According to hybrid DFT (HSE06), the (100) surface of SrPd2P4 [I4/mmm] (13.8 Å film) (remark: doubtful) has a theoretical minimum vertical band gap of 0.628 eV.
According to r2SCAN+D3(BJ), a 2D slab of Ca2 In2 S5 [P-3m1] (1-layer) has a VBM depth below vacuum of 5.88 eV.
According to HISS, a (101)-oriented surface of Sn1 V8 [I4/mmm] (film thickness 11.5 Å) has a near-Fermi-level density of states (DOS, window half-width ≈ 0.2 eV) of 0.469 states/eV per atom.
At the DFT-PBEsol level, americium diiodide [P2_1/c] shows a largest atomic spin magnetic moment of 6.628 μB.
According to hybrid DFT (HSE06), a (100)-oriented surface of magnesium titanium trioxide [P-1] (film thickness 15.1 Å) has a ⟨dNN⟩ of 1.834 Å, a slab thickness between the outermost nuclei of 13.63 Å and a closest atom–atom distance of 1.737 Å.
According to HSEsol, a (100)-oriented surface of Mg1 O5 Ti1 Zr1 [C2/m] (film thickness 10.0 Å) has a theoretical minimum vertical band gap of 4.381 eV.
At the DFT (r2SCAN) level, Sc2 Sn1 Zr1 [P4/mmm] shows a V/N of 22.5 Å^3/atom.
At the r2SCAN-L level, Ag3 Au3 In4 Pd3 Sn2 [R3] shows a near-Fermi-level density of states (DOS, window half-width ≈ 0.4 eV) of 0.331 states/eV per atom.
According to hybrid DFT (HSE06), a (11-20)-oriented surface of Cl6 K1 Mg1 Sb1 [P312] (film thickness 6.7 Å) has a theoretical minimum vertical band gap of 4.844 eV.
According to r2SCAN+SOC, a (110)-oriented surface of Au2 Mg1 Sc1 [Fm-3m] (film thickness 11.7 Å) (remark: doubtful: it includes the strain energy of another functional's geometry) has a surface energy of 1.14 J/m2.
According to hybrid DFT (HSE06), the (100) surface of Nb2In5 [P4/mbm] (15.0 Å film) (remark: doubtful: it includes the strain energy of another functional's geometry) has a surface energy of 1.45 J/m2.
According to hybrid DFT (HSE06), a (101)-oriented surface of Al4 Ni1 Sc2 Si2 [I4/mmm] (film thickness 7.8 Å) has a theoretical band-gap energy of 0.00 eV.
According to hybrid DFT (HSE06), a (11-20)-oriented surface of C4 Si1 Ta2 Ti1 [P3m1] (film thickness 4.9 Å) has a theoretical band-gap energy of 0.55 eV.
At the HISS level, the (010) surface of Cs2SrSn2Se4 [C2/m] (4.2 Å film) (remark: doubtful: the cells may differ in a second way, such as a distortion that only some of them made, so their differences needn't come from the stated change) shows a theoretical minimum vertical band gap of 1.911 eV.
According to r2SCAN+D3(BJ)-ATM, a substitutional Lu impurity at the La site in Ga1 La2 Pt3 Si4 [C222] (1-in-6 replacement) (remark: doubtful: it includes the strain energy of another functional's geometry) has an energy of substitution of 0.87 eV.
At the DFT (r2SCAN) level, a (110)-oriented surface of Bi1 La2 Te1 [I4_1/amd] (film thickness 9.2 Å) shows an electron work function of 3.06 eV.
According to r2SCAN+SOC, a neutral vacancy on the Ta sublattice (14-fold site) in Ni2 Ta3 [I4/mmm] (25-site supercell) has a near-Fermi-level density of states (DOS, window half-width ≈ 0.4 eV) of 0.765 states/eV per atom.
According to r2SCAN+rVV10, Mn2 Ti7 [C2/m] has a V/N of 15.3 Å^3/atom.
According to DFT-PBEsol, Ba4O3 [P-43m] has a V/N of 30.6 Å^3/atom.
According to DFT-PBEsol, a substitutional Ca impurity at the La site in La1 S1 Sb1 Zn1 [R-3m] (1-in-8 replacement) has an energy of substitution of 1.26 eV.
According to DFT-PBEsol, a neutral vacancy on the As sublattice in ordered GaP0.5As0.5 [P2_1/m] (32-atom cell, chemical potentials of the pure elements) has a formation energy E_f of 2.28 eV.
At the r2SCAN+SOC level, a (110)-oriented surface of Pt1 Rh1 Sc1 Y1 [P4mm] (film thickness 4.7 Å) shows a surface energy of 1.26 J/m2.
At the SOGGA level, a neutral native In interstitial in indium monoarsenide [P4_2/mnm] (32-atom host supercell, In-rich regime) (remark: doubtful) shows a formation energy E_f of 1.05 eV.
At the optB88-vdW level, Co1 Cu3 Mo4 Nb4 Ti4 [P-43m] (remark: doubtful: it includes the strain energy of another functional's geometry) shows a ΔH_mix relative to TiNbMoCo (F-43m) and TiNbMoCu (F-43m) of 8.730 meV/atom.
According to DFT-PBEsol, a neutral vacancy on the O sublattice (2-fold site) in Ba3 Ge2 Mn1 O8 [P-3m1] (28-atom cell, chemical potentials of the pure elements) has a formation energy E_f of 3.38 eV.
At the MEAM (force field) level, a (001)-oriented surface of Al3 Fe4 [I4/mmm] (film thickness 9.8 Å) shows a surface energy of 1.36 J/m2.
According to DFT (r2SCAN), a (110)-oriented surface of Au1 Bi1 [Fm-3m] (film thickness 14.4 Å) has a theoretical band-gap energy of 0.00 eV.
According to DFT (LDA), Hf1 In1 Zr6 [P-6m2] has a near-Fermi-level density of states (DOS, window half-width ≈ 0.4 eV) of 1.061 states/eV per atom.
According to DFT-PBEsol, Mo2 Nb2 Zr1 [Cmcm] has a V/N of 17.2 Å^3/atom.
According to r2SCAN+D3(BJ)-ATM, ordered Hf0.2Zr0.8Se2 [C2/m] has a theoretical widest DOS gap near the Fermi level EF of 0.671 eV and a theoretical energy gap between occupied and unoccupied states of 0.671 eV.
According to hybrid DFT (HSE06), a (11-20)-oriented surface of Be1 Na1 P1 [P-6m2] (film thickness 9.1 Å) has a surface energy of 0.97 J/m2.
According to DFT (LDA), a substitutional Si impurity at the As site (3-fold site) in tetraarsenic triselenide [R-3m] (1-in-28 replacement) (remark: doubtful: it includes the strain energy of another functional's geometry) has an energy of substitution of 0.53 eV.